{"formula": "Sc2ZrNiAu2Al3", "sg": "Amm2", "case": "(010) surface, 6.2 Å film", "xc": "r²SCAN", "mean density of states in a window of roughly ±0.2 eV centred on E_F [states/eV per atom]": 0.879}
{"formula": "majindeite (Mg2Mo3O8)", "case": "iron-for-magnesium substitution (4-fold site), substituted fraction x = 1/4", "xc": "r²SCAN", "remark": "doubtful: this method may have relaxed the cell to another structure than the given one", "cell parameter a [Å]": 5.742, "length of lattice vector c [Å]": 10.38, "avg. dopant–NN distance (4 neighbors) [Å]": 1.866, "per-atom volume change ΔV/V_0 [%]": 0.064}
{"formula": "HfInPtRh", "case": "(100)-oriented film, thickness ~8 Å, Ga replacing the outermost In atoms", "xc": "GGA-PBEsol", "mean density of states in a window of roughly ±0.2 eV centred on E_F [states/eV per atom]": 0.548}
{"formula": "Pt4AuCu", "sg": "P4/mmm", "case": "(110) surface, 9.8 Å film", "xc": "AM05", "mean density of states in a window of roughly ±0.2 eV centred on E_F [states/eV per atom]": 1.278}
{"formula": "rhombohedral Al2Ba2CaPt7", "sg": "R-3m, No. 166", "case": "neutral vacancy on the aluminum sublattice, 48-atom supercell, referenced to the pure elements", "xc": "TM", "remark": "doubtful: it includes the strain energy of another functional's geometry", "formation energy E_f [eV]": 2.9}
{"formula": "tetragonal Mn5MoV4(101)", "sg": "P4/mmm, No. 123", "case": "thickness t = 11.2 Å", "xc": "GGA-PBEsol", "remark": "doubtful: the cell isn't fully relaxed", "mean density of states in a window of roughly ±0.2 eV centred on E_F [states/eV per atom]": 0.784}
{"formula": "rhombohedral As3Ga3InSb", "sg": "R3m, No. 160", "case": "silicon-for-gallium substitution (site 1 of 3), substituted fraction x = 1/12", "xc": "GGA-PBEsol", "mean density of states in a window of roughly ±0.4 eV centred on E_F [states/eV per atom]": 0.170}
{"formula": "enargite-type Cu3PS4", "case": "tellurium-for-copper substitution (site 1 of 2), substituted fraction x = 1/12", "xc": "mBEEF", "theoretical largest energy gap near the Fermi level [eV]": 0.441, "theoretical occupied-unoccupied gap [eV]": 0.441}
{"formula": "rhombohedral Cr6LaS8", "sg": "R-3, No. 148", "case": "chlorine-for-sulfur substitution (3-fold site), substituted fraction x = 1/16", "xc": "GGA-PBEsol", "mean density of states in a window of roughly ±0.4 eV centred on E_F [states/eV per atom]": 0.436}
{"formula": "KCuH2", "sg": "I-42d", "xc": "HSE", "cell parameter a [Å]": 5.403, "length of lattice vector c [Å]": 7.578, "D_calc [g cm⁻³]": 3.142, "avg. NN distance r_NN [Å]": 1.983, "mean nearest-neighbour (NN) distance of potassium for a coordination number of 4 [Å]": 2.865}
{"formula": "cubic AlNbNiRu(110)", "sg": "F-43m, No. 216", "case": "thickness t = 4.3 Å", "xc": "HISS", "work function Φ [eV]": 4.2}
{"formula": "tetragonal SnTa8(110)", "sg": "I4/mmm, No. 139", "case": "thickness t = 20.8 Å", "xc": "LDA", "work function Φ [eV]": 4.6}
{"formula": "CaGa2Sr", "case": "(010)-oriented film, film thickness ~8 Å, plane indexed on the ordered lattice, Mg replacing the outermost Ca atoms", "xc": "GGA-PBEsol", "avg. NN distance r_NN [Å]": 2.847, "thickness t measured between outermost atomic centres [Å]": 6.523, "substituent–host nearest-neighbor distance in the film [Å]": 2.866}
{"formula": "monoclinic Ga2PSb(010)", "sg": "Cm, No. 8", "case": "thickness t = 10.2 Å", "xc": "r²SCAN", "ionization potential (IP) [eV]": 5.1}
{"formula": "monoclinic GaInTe3", "sg": "P21/c, No. 14", "xc": "HSE", "cell parameter a [Å]": 7.495, "b-axis lattice constant [Å]": 8.256, "length of lattice vector c [Å]": 13.44, "D_calc [g cm⁻³]": 5.388, "avg. NN distance r_NN [Å]": 2.660, "conventional unit-cell parameter β [deg]": 122.8}
{"formula": "orthorhombic AsMgPd2", "sg": "Pnma, No. 62", "case": "neutral palladium-on-magnesium antisite defect, 32 atoms per supercell", "xc": "GGA-PBEsol", "mean density of states in a window of roughly ±0.4 eV centred on E_F [states/eV per atom]": 0.371}